* Cd2Zn3SSe4 in R3m: r2SCAN+D3(BJ) (remark: doubtful: it includes the strain energy of another functional's geometry) heat of formation -0.79 eV per atom
* Ga₄B₃P₇ in Imm2, in the Al₄B₃P₇ lattice: LMBJ computed energy band gap 1.38 eV